Simulation summary

compound & symmetry & functional & remark & energy of mixing from LaGaO3 and LaInO3 in the R-3c structure [meV/atom] \\
\hline
rhombohedral La₂InGaO₆ & R-3 & PBE+D3 & doubtful: it includes the strain energy of another functional's geometry & 9.612 \\